First-principles data

We ran HISS on HfAs (P4/nmm, no. 129) (remark: doubtful: this method may have relaxed the cell to another structure than the given one) and found that its lowest zone-center optical phonon frequency (negative if imaginary) is 37.95 cm-1.

When Pt2AuAl (P4/mmm, no. 123) is calculated with HSE12, the lowest zone-center optical phonon frequency (negative if imaginary) is 95.81 cm-1.

When CaGe4O9 (C2, no. 5) ((010) plane strained biaxially by +0.5%) is calculated with DFT-PBEsol, the lowest zone-center optical phonon frequency (negative if imaginary) is 91.17 cm-1, the direction-averaged optical dielectric constant is 3.600 and the orientationally averaged refractive index in the long-wavelength limit is 1.897.

When cobalt distannide (CoSn2) (Fm-3m, no. 225) ((001) plane strained biaxially by +0.5%) is calculated with hybrid DFT (HSE06), the lowest zone-center optical phonon frequency (negative if imaginary) is 145.7 cm-1.